{"compound": "Ga_W in free-standing monolayer 2H-WS2", "method": "rev-vdW-DF2", "remark": "such values missed their lab check", "ε(+1/0) − E_v [eV]": -0.04, "E_c − ε(+1/0) [eV]": 1.90, "vacuum-aligned ε(+1/0) [eV]": -5.97, "ε(0/-1) − E_v [eV]": 1.03, "E_c − ε(0/-1) [eV]": 0.83, "vacuum-aligned ε(0/-1) [eV]": -4.89}
{"compound": "dissociation of MoOCl(NH2) into MoCl(NH2) and O in the gas phase", "method": "PBE0-D3(BJ)//ωB97X-D3(BJ)", "remark": "not checked against measurements; a ground state's spin is unsure", "bond dissociation energy at 0 K [eV]": 6.30}
{"compound": "aqueous conversion of [MoO2(C4H4O6)(OH)(H2O)]⁻ (distorted octahedral, singlet, ligand bound by 1 alcohol O and 1 carboxyl O, protonated at alcohol O and carboxyl O) to [MoO2(C4H4O6)(OH)]⁻ (octahedral, singlet, ligand bound by 1 alcohol O and 2 carboxyl O, protonated at alcohol O and carboxyl O)", "system": "balanced by liquid water; ligand, in any protonation state: L-tartrate", "method": "ωB97M-V/SMD//B3LYP-D4 with no outer waters", "remark": "not checked against measurements", "standard Gibbs energy change at 25 °C [kJ/mol]": -3.5}
{"compound": "Ga-N bond breaking by Cl⁻(aq) in GaN modeled as a Ga(OH)2(H2O)-NHGa(OH)2(H2O) cluster", "system": "microsolvated by 3 extra waters, 1 mol/L etchant, metal binds the entering ligand first", "method": "LC-ωPBE-D3(BJ)/SMD//B3LYP-D4", "remark": "this method missed its lab check; the metal has fewer neighbors than in many solids, so may react far more easily than its film; the metal may hold too few waters; ωB97M-V's barriers on metals are below measured ones; forms with a further bridge, which can be much lower, were left out", "Gibbs free energy barrier at 25 °C (largest rise from the reactants or any preceding minimum) [kJ/mol]": 57.6, "log10 of the pseudo-first-order Eyring rate constant per bond in s⁻¹ at 25 °C and 1 mol/L etchant": 2.7}
{"compound": "amorphous In2O3", "system": "In atom (bonded to 6 O; 3.61 Å from the defect) at an O vacancy (charge +2; the missing O was bonded to 3 In; nearest metals In at 2.5 Å, In at 2.9 Å, In at 3.2 Å, In at 3.6 Å and In at 3.8 Å)", "method": "r2SCAN meta-GGA", "remark": "such values missed their lab check, which had only other elements; a learned potential made the glass; includes a lasting rearrangement of the glass; the sign means little, as η is near 1", "indium-115 quadrupolar coupling C_Q [MHz]": -149, "asymmetry parameter η of the electric field gradient tensor": 0.91}
{"compound": "clean tungsten (110) surface", "system": "ordered monolayer of the phosphonic acid C8H19O3P (R-PO(OH)2 → RPO3* + H2, R = octyl)", "method": "optB88-vdW on rev-vdW-DF2 geometries", "remark": "not checked against measurements; a small difference, which magnifies errors", "ΔE per added molecule (3.54 → 4.04 molecules/nm², ΔE < 0 favorable) [eV]": -4.6, "ΔE per added molecule (4.04 → 4.72 molecules/nm², ΔE < 0 favorable) [eV]": -4.9}
{"compound": "cubic Ta (tantalum)", "space_group": "Im-3m", "system": "pure shear stress on the (110) plane in the [1-11] direction", "method": "r2SCAN meta-GGA", "remark": "the structure may change to another form before the highest stress", "min. Ta-Ta distance at max. stress (neighbors defined at zero strain) [Å]": 2.79, "length of the longest original Ta–Ta bond at the stress maximum [Å]": 3.65}
{"compound": "the gas-phase reaction [ZrI4]2 → 2 ZrI4", "method": "a collision-limit estimate on ωB97M(2)//PBE0-D3(BJ)", "remark": "not checked against measurements", "upper bound on log10(k∞/s⁻¹) at 200 °C": 12.6}
{"compound": "a-Si3N4 surface bearing 4.3 NH2 groups and 4.3 NH groups per nm²", "system": "tetrakis(dimethylamido)titanium adsorbed, 1.16 nm² surface unit cell", "method": "rev-vdW-DF2//r2SCAN+rVV10", "remark": "not checked against measurements; one patch of a glass that a learned potential made; the slab has a lower form", "energy of molecular adsorption, with negative values meaning bound [eV]": -0.82}
{"compound": "the reaction Rh(CH2CHCH2)3(g) + 18 N2O(g) → Rh(s) + 9 CO2(g) + 15/2 H2(g) + 18 N2(g)", "method": "ωB97M-V with measured sublimation enthalpies", "remark": "this method missed its lab check", "reaction enthalpy ΔH at T = 298 K [eV]": -55.43}
{"compound": "gas-phase dissociative electron attachment e⁻ + LaCp2 → LaCp + Cp⁻", "method": "B2GP-PLYP-D3(BJ)//ωB97X-D3(BJ)", "remark": "not checked against measurements; a ground state's spin is unsure", "minimum energy thermochemically required for the reaction at 0 K [eV]": 2.59}
{"compound": "magnesium aluminate spinel", "system": "iron atom occupying a magnesium lattice site", "method": "HSE06 hybrid DFT", "remark": "this method missed its lab check on levels", "emission linewidth at room temperature for electron capture by the +1 charge state [eV]": 0.81}
{"compound": "InGaZnO4", "space_group": "P2/m", "system": "Zn on Ga's site, Ga and Zn ordered in rows, charge +1, spin 1, about Cs symmetry, nucleus: O with 2 Ga at 1.91 to 2.15 Å and 2 Zn at 1.97 to 2.01 Å, 2.61 Å from the atom with the most spin, mean of 2 alike", "method": "HSE06 hybrid DFT", "remark": "the sign means little, as η is near 1", "electric quadrupole interaction constant eQV_zz/h of O-17 [MHz]": -2.67, "η_Q": 0.91}
{"compound": "m-hafnia", "system": "fluorine atom occupying an oxygen lattice site, defect charge +1, O site with CN = 3, C1 point symmetry", "method": "r2SCAN meta-GGA", "average distance between the defect F atom and 2 neighboring Hf atoms [Å]": 2.166, "net μ_spin [μ_B]": 0}
{"compound": "defect-free O site near the all-amorphous interface of HfO2 on In3GaZn2O8", "system": "1.7 Å into the amorphous In3GaZn2O8 from interface 1, total charge +1, reaction: O-H → H on another O, sought towards the channel's middle", "method": "HSE06 hybrid DFT", "remark": "one path at one site in one model; not checked against measurements", "forward reaction barrier [eV]": 0.78}
{"compound": "unsupported 6-cation-layer Hf0.5Zr0.5O2 (110) slab cleaved from the tetragonal P42/nmc phase", "system": "indexed on a 3.6 × 3.6 × 5.2 Å cell, Hf and Zr in alternate planes, in-plane lattice relaxed, with areas as cut, bare", "method": "HSE06 on r2SCAN+rVV10 geometries", "remark": "this method missed its lab check; the k-mesh can miss a band edge", "average bulk-referenced IP of the two surfaces [eV]": 9.00}
{"compound": "wurtzite Al0.67Sc0.33N(0001) film sandwiched between two Pt(111) electrodes under short-circuit boundary conditions", "system": "12 cation layers thick, ordered alloy with zigzag minority-cation chains, fcc Pt strained to match the film, abrupt interfaces, single domain, layers numbered from the interface the polarization points away from", "method": "r2SCAN+rVV10", "remark": "not checked against measurements", "N(E_F) in cation plane 7 [per eV per cation]": 1.2e-05, "N(E_F) in cation plane 8 [per eV per cation]": 3.5e-05, "N(E_F) in cation plane 9 [per eV per cation]": 0.00034, "N(E_F) in cation plane 10 [per eV per cation]": 0.00082, "N(E_F) in cation plane 11 [per eV per cation]": 0.010, "N(E_F) in cation plane 12 [per eV per cation]": 0.017}
{"compound": "decomposition of adsorbed Al(CH3)2Cl to adsorbed Al(CH3)Cl and adsorbed CH3 on Al/Ir-terminated IrAl(110)", "method": "optB88-vdW//rev-vdW-DF2", "remark": "the same calculation in rev-vdW-DF2 missed its lab check; only an estimate, as no saddle converged", "activation barrier relative to the adsorbed reactant [eV]": 0.11, "apparent activation barrier, referenced to the gas-phase reactant [eV]": -1.75}
{"compound": "F + La system (two neutral atoms in free space)", "system": "collision treated classically, repulsive wall only, lowest state found, as a function of relative translational energy", "method": "scalar-relativistic MP2", "remark": "not checked against measurements", "momentum transfer cross-section σ_mt at a collision energy of 100 eV [Å²]": 3.13, "momentum transfer cross-section σ_mt at a collision energy of 300 eV [Å²]": 1.98, "momentum transfer cross-section σ_mt at a collision energy of 1000 eV [Å²]": 0.999}
{"compound": "wurtzite AlN with 6.25% Zn and 2.08% W on the cation sublattice", "system": "unstressed, disorder represented by a single Al44Zn3WN48 quasirandom cell", "method": "r2SCAN+rVV10", "mean Born effective charge of Al, ⊥ c [e]": 2.57, "mean Born dynamical charge of Al along [0001] or [001] (c axis) [e]": 2.72, "mean Born effective charge of Zn, ⊥ c [e]": 1.77, "mean Born dynamical charge of Zn along [0001] or [001] (c axis) [e]": 1.87, "mean Born effective charge of W, ⊥ c [e]": 3.37, "mean Born dynamical charge of W along [0001] or [001] (c axis) [e]": 4.59}
{"compound": "free-standing slab model of the anatase (I41/amd) TiO2 (101) surface containing 4 cation layers", "system": "(2×1) surface cell, 2 extra O in peroxide form per face per 39 Å²", "method": "r2SCAN on r2SCAN+rVV10 geometries", "remark": "not checked against measurements; these methods wrongly put other TiO2 phases below rutile", "energy relative to bulk rutile (P42/mnm) and isolated O2 at 0 K [meV per cation]": 347.2, "parent-crystal energy referenced to the bulk P42/mnm rutile phase [meV per cation]": -42.5}
{"compound": "cubic CoSi2 (cobalt disilicide)", "space_group": "Fm-3m", "system": "gold interstitial defect", "method": "optB86b-vdW on r2SCAN geometries", "remark": "not checked against measurements; a lower, disordered structure isn't counted; it pushes an atom of Co off its site", "dissolution energy of Au, referenced to bulk Au [eV]": 1.54}
{"compound": "unsupported 6-cation-layer ZrO2 (110) slab cleaved from the tetragonal P42/nmc phase", "system": "both surfaces with 1 × (2 F in place of one O) per 26 Å² cell each, indexed to a 3.6 Å × 3.6 Å × 5.2 Å cell", "method": "r2SCAN+rVV10", "remark": "not checked against measurements; it may have no barrier to the lower form; only metastable", "average cation Bader charge in cation layer 1 (counted from the surface with the higher vacuum level) [e]": 2.69, "average cation Bader charge in cation layer 2 (counted from the surface with the higher vacuum level) [e]": 2.68, "average cation Bader charge in cation layer 3 (counted from the surface with the higher vacuum level) [e]": 2.68, "average cation Bader charge in cation layer 4 (counted from the surface with the higher vacuum level) [e]": 2.68, "average cation Bader charge in cation layer 5 (counted from the surface with the higher vacuum level) [e]": 2.69, "average cation Bader charge in cation layer 6 (counted from the surface with the higher vacuum level) [e]": 2.69}
{"compound": "amorphous InGaZnO_x (In/Ga/Zn molar ratio 1/2/1)", "system": "O vacancy (charge +1; the missing O was bonded to 1 In, 1 Ga and 1 Zn; nearest metals Ga at 2.0 Å, Zn at 2.0 Å, In at 2.9 Å, Ga at 3.1 Å and Ga at 3.2 Å)", "method": "HSE06 on r2SCAN geometries", "remark": "not checked against measurements; a learned potential made the glass; this form is never the stable one in HSE06", "standard deviation σ of the entire In, Ga and H hyperfine pattern in ESR [mT]": 75.5, "standard deviation σ of the entire In, Ga and H hyperfine pattern in ESR after removing the nucleus with the largest contribution [mT]": 11.0, "fractional spin participation ratio in a supercell of approximately 170 atoms": 0.031}